{"compound": "MgSnCl6(10-11)", "space_group": "R-3", "method": "r2SCAN+rVV10", "E_surf [J/m^2]": 0.30}
{"compound": "PdTlPb", "space_group": "Fmmm", "system": "(001) surface", "method": "r2SCAN", "E_surf [J/m^2]": 0.51}
{"compound": "NaCoS2(10-10)", "space_group": "P-3m1", "system": "non-spin-polarized", "method": "r2SCAN+rVV10", "E_surf [J/m^2]": 0.87}
{"compound": "YNi4In", "space_group": "F-43m", "system": "(100) surface, another cut, no spin", "method": "r2SCAN", "E_surf [J/m^2]": 1.86}
{"compound": "Li2Pt(21-30)", "space_group": "P6/mmm", "method": "r2SCAN", "E_surf [J/m^2]": 0.89}
{"compound": "β-Mo2N(101)", "method": "r2SCAN", "E_surf [J/m^2]": 2.31}
{"compound": "TlScTe2(10-17)", "space_group": "R-3m", "method": "r2SCAN+rVV10", "E_surf [J/m^2]": 0.41}
{"compound": "LaThRu4(0001)", "space_group": "P-3m1", "method": "PBE", "E_surf [J/m^2]": 1.30}
{"compound": "Y5Sn3(0001)", "space_group": "P63/mcm", "method": "r2SCAN", "E_surf [J/m^2]": 1.05}
{"compound": "Li2SrGe(011)", "space_group": "Pmmn", "method": "PBE", "E_surf [J/m^2]": 0.50}
{"compound": "LaRu3Si2(10-10)", "space_group": "P6/mmm", "method": "PBE", "E_surf [J/m^2]": 1.84}
{"compound": "SrNi2As2", "space_group": "I4/mmm", "system": "(001) surface, no spin", "method": "r2SCAN", "E_surf [J/m^2]": 0.86}
{"compound": "BaSc4Ru2Sb(010)", "space_group": "Cmcm", "method": "PBE", "E_surf [J/m^2]": 0.18}
{"compound": "BaNi2Ge2(103)", "space_group": "I4/mmm", "system": "non-spin-polarized", "method": "r2SCAN+rVV10", "E_surf [J/m^2]": 0.91}
{"compound": "CsRh2As2(001)", "space_group": "I4/mmm", "system": "another termination", "method": "r2SCAN+rVV10", "E_surf [J/m^2]": 0.68}
{"compound": "MgInF3(211)", "space_group": "Pm-3m", "method": "r2SCAN+rVV10", "E_surf [J/m^2]": 0.57}